DFT results

ZrHf2SiO8 (Imm2) by DFT (PBEsol) -> formation energy -3.29 eV/atom
KBiZr₂O₆ (C2/m, monoclinic) by DFT (PBEsol) (remark: doubtful: it includes the strain energy of another functional's geometry) -> formation energy -2.58 eV/atom